First-principles data

Q: What does rev-vdW-DF2 give for HfCl4/Ni(111), clean surface (coverage 1.20 per nm², intact)?
A: The shortest Hf-Ni bond length between adsorbate and surface is 2.29 Å.